Formula  Space group  Method  Result  observed
Ge3SeTe2  P-3m1, no. 164  HSE06 hybrid DFT  calculated minimum direct band gap 0.42 eV; calculated electronic band gap Eg with SOC included 0.27 eV  -
orthorhombic Sb2Se3  Pnma, no. 62  r2SCAN meta-GGA  density 5.44 g/cm^3; energy above the convex hull of competing phases -54 meV/atom; crystal binding energy relative to isolated atoms 2.82 eV/atom  density 5.81 g/cm³ (300 K), cohesive energy 2.82 eV per atom (heats of formation)